First-principles data

## antipolar orthorhombic Pbca HfO2 with an indium cation fraction of 6.25% and a compensating oxygen-vacancy concentration of 1.56% of O sites, clamped to the polar phase's (111) plane at -2% biaxial strain, in its own lowest orientation, one quasi-random Hf30In2O63 cell
r2SCAN+rVV10 results
average Bader charge per In atom: 2.02 e
average Bader charge per Hf atom: 2.72 e
average Bader charge per O atom: -1.36 e